DFT results

Task: estimate the GGA-PBE result for vacancy-ordered double perovskite Cs2TiCl6 (under 4 GPa) (remark: doubtful).
Answer: directional harmonic mean hole mass ⟨1/mh*⟩⁻¹ 1.571 mₑ

Task: estimate the r2SCAN+D3(BJ) result for ordered InTe0.5Se0.5 (space group #187).
Answer: directional harmonic mean hole mass ⟨1/mh*⟩⁻¹ 0.145 mₑ